DFT results

formula & system & functional & remark & isotropic hyperfine parameter a(⁶⁹Ga) [MHz] & ⁶⁹Ga anisotropic hyperfine parameter b (A∥ = a + 2b) [MHz] \\
\hline
gallium mononitride (GaN) & vacancy–Mg complex (Va$_\text{N}$–Mg$_\text{Ga}$), charge +1, spin 1/2, about Cs symmetry, nucleus: Ga with 3 N at 1.89 Å, 3.55 Å from the atom with the most spin & r2SCAN on HSE06 geometries & this charge is never the stable one; the isotropic part lacks core polarization; in a test radical the isotropic part was over 25% off the all-electron value & 0.37 & 23.2 \\